Computed values

We ran DFT-PBEsol on Cu4 Pt3 [R3m] and found that its energy of formation is -0.07 eV/atom.

When Cs1 Pd1 Rb1 Si2 [P3m1] is calculated with DFT-PBEsol, the energy of formation is 0.04 eV/atom.

We ran vdW-DF2 on Co4 Fe1 Pt6 Zn1 [Pmm2] (remark: doubtful: it includes the strain energy of another functional's geometry) and found that its energy of formation is 0.01 eV/atom.

We ran DFT-r2SCAN on Cd2 S3 Sn1 [C2/m] (C2/m atomic arrangement) and found that its energy of formation is -0.63 eV/atom.

When Al6 Co1 Rh1 W4 [P-3m1] is calculated with DFT (LDA) (remark: doubtful: it includes the strain energy of another functional's geometry), the energy of formation is -0.30 eV/atom.

When CaAu2Se2 [P-3m1] is calculated with DFT-HSE06 (remark: doubtful: it includes the strain energy of another functional's geometry), the energy of formation is -0.74 eV/atom.

When Al1 Co2 Pb2 [P-3m1] is calculated with DFT-PBEsol, the energy of formation is 0.13 eV/atom.

We ran DFT-PBEsol on Co3 Cu1 Pt1 [R3m] and found that its energy of formation is 0.10 eV/atom.

When Hf3 P4 Ta1 [P3m1] is calculated with DFT-r2SCAN, the energy of formation is -1.25 eV/atom.

We ran DFT-HSE06 on Ge1 Ni4 Zn2 Zr1 [P4/mmm] and found that its energy of formation is -0.31 eV/atom.

When Co2 Cr2 Nb3 V1 [Cmcm] is calculated with DFT-r2SCAN, the energy of formation is 0.08 eV/atom.

We ran DFT-r2SCAN on Ir7NiGe4 [C2/m] (remark: doubtful: it includes the strain energy of another functional's geometry) and found that its energy of formation is -0.10 eV/atom.

We ran MACE-MPA-0 (machine-learned potential) on Co1 Cu2 Mo1 [Cmcm] and found that its energy of formation is 0.18 eV/atom.

We ran MACE-MPA-0 (machine-learned potential) on SrMgO4 [C2] and found that its energy of formation is -1.82 eV/atom.

When Hg1 Pb1 Se1 Te1 [R3m] is calculated with DFT-PBEsol, the energy of formation is -0.14 eV/atom.

When Cl4 Cu4 I2 Rb1 Tl1 [Pm] is calculated with DFT-HSE06, the energy of formation is -0.89 eV/atom.

When Au4 Mg1 Sc1 Zn2 [R3m] (R3m chemical order, 75% hetero-pairs) is calculated with DFT-r2SCAN, the energy of formation is -0.52 eV/atom.

When Cr1 Ir6 Mn3 Nb2 [C2/m] is calculated with DFT-r2SCAN (remark: doubtful: it relaxed to a cell whose proportions differ from the given one's by over 8%), the energy of formation is -0.40 eV/atom.

When Cd1 S2 Zn1 [Pna21] is calculated with MS-B86bl (remark: doubtful: it includes the strain energy of another functional's geometry), the energy of formation is -0.64 eV/atom.

When C1 Hf1 Si1 Sn1 [Pmm2] is calculated with DFT (LDA) (remark: doubtful: it includes the strain energy of another functional's geometry), the energy of formation is 0.58 eV/atom.

When NiAs-type titanium(II) sulfide is calculated with RPA@PBEsol (remark: doubtful: it includes the strain energy of another functional's geometry), the energy of formation is -1.61 eV/atom. When it is measured, the formation enthalpy is -65 kcal/mol (298 K).

When Bi3 La2 Pt1 Rh4 [P-4m2] is calculated with MACE-MPA-0 (machine-learned potential), the energy of formation is -0.53 eV/atom.

When CuAu3Ag2In4Sn2 [Pmm2] is calculated with vdW-DF-C09 (remark: doubtful: it includes the strain energy of another functional's geometry), the energy of formation is 0.00 eV/atom.

We ran DFT-HSE06 on MgCo2AsP [Fmm2] (Fmm2 order) (remark: doubtful: it includes the strain energy of another functional's geometry) and found that its energy of formation is -0.34 eV/atom.